First-principles data

scandium oxide (space group C2/m)
functional: DFT-r2SCAN
min. internuclear distance: 1.998 Å

Sc3AlIn2N6 (space group C2/m)
functional: DFT (LDA)
min. internuclear distance: 2.066 Å

rubidium fluorosulfite (space group P2<sub>1</sub>/m)
functional: DFT-PBEsol
min. internuclear distance: 1.477 Å

SnGeTe2 (space group C2/m)
functional: DFT-PBEsol
min. internuclear distance: 2.958 Å

Mg<sub>4</sub>Zn<sub>3</sub>O<sub>7</sub> (space group C2/m)
functional: DFT-r2SCAN
min. internuclear distance: 2.089 Å

Na2LaLuS4 (space group C2/m)
functional: DFT-PBE
min. internuclear distance: 2.725 Å

TaNbAs<sub>4</sub> (space group Cm)
functional: DFT-r2SCAN
min. internuclear distance: 2.439 Å

YSc<sub>2</sub>In<sub>2</sub>N<sub>5</sub> (space group C2/m)
functional: DFT-PBEsol
min. internuclear distance: 2.214 Å